Calculated properties

Within DFT (r2SCAN), a (101̄1) slab of KYO₂ (R3̄m, #166) (a half layer of K termination above O) is found to have an E_surf of 0.98 J m-2. Within DFT (r2SCAN), a (150) slab of TlFe₂S₂ (Cmcm, #63) (S termination above TlFe₂) is found to have an E_surf of 0.50 J m-2. A (010) slab of double perovskite tricalcium tungstate (O termination above O and CaO) was studied in DFT (r2SCAN), where its E_surf equals 1.20 J m-2. A (110) slab of rutile germanium(IV) oxide (O termination above Ge₂O₂) was studied in DFT (r2SCAN), where its E_surf equals 1.19 J m-2. A (102̄) slab of Sr₂RhF₇ (P2₁/c, #14) (F termination above 2 F, F and F) was studied in DFT (r2SCAN), where its E_surf equals 0.39 J m-2. Within DFT (r2SCAN), a (111) slab of monoclinic barium bismuth oxide (C2/m, #12) (O termination above O and O) is found to have an E_surf of 0.64 J m-2. A (010) slab of HfFe₂Si₂ (Pbcm, #57) (Fe termination above Si) was studied in DFT (r2SCAN), where its E_surf equals 2.25 J m-2. A (0001) slab of BaMg₂Sb₂ (P3̄m1, #164) (Mg termination above Sb) was studied in r2SCAN+rVV10, where its E_surf equals 0.66 J m-2. Within r2SCAN+rVV10, a (001) slab of chalcopyrite CdSnSb₂ (a half layer of Sb termination above CdSn) is found to have an E_surf of 0.64 J m-2. Within DFT (r2SCAN), a (110) slab of dittmarite-type KMgPO₄·H₂O (H termination above O and O) is found to have an E_surf of 0.52 J m-2. Within r2SCAN+U, a (0001) slab of NiInGaF₆ (P312, #149) (a half layer of In termination above 3 F) is found to have an E_surf of 0.11 J m-2. Within DFT (r2SCAN), a (001) slab of Pd₈In₂Se (P4/mmm, #123) (a half layer of Se termination above 2 Pd) is found to have an E_surf of 0.91 J m-2.